CdMnS₂ in Pmm2, orthorhombic
functional: AK13
remark: not the ground state
magnetization M: 1.25 μB/atom

Nb₂Mn₃Si in R3̄m, rhombohedral
functional: BLYP
magnetization M: 0.51 μB/atom

GdIr₂Ga₂ in I4/mmm, tetragonal, uniaxial strain ε = +2% along [001]
functional: DFT (r2SCAN)
magnetization M: 1.45 μB/atom

MnNiIrSn in Pmmm, orthorhombic
functional: DFT (r2SCAN)
magnetization M: 1.13 μB/atom